UBe₂Ba₂O₆ (R3̄m, no. 166); HSE06; calculated Eg (direct): 2.71 eV